Calculated properties

At the PBE level, CdO6Sn4Zn [No. 8] (+0.75% biaxial strain in the (010) plane) shows an a of 9.972 Å, a lattice constant b of 5.486 Å, a c lattice constant of 8.659 Å, a crystallographic density Dx of 5.706 g cm⁻³, an average nearest-neighbor distance of 2.161 Å and a shortest O nearest-neighbour distance of 2.095 Å.

According to PBEsol, CNNbTa [No. 38] (started as Pm) has an atomic volume of 10.7 Å^3/atom.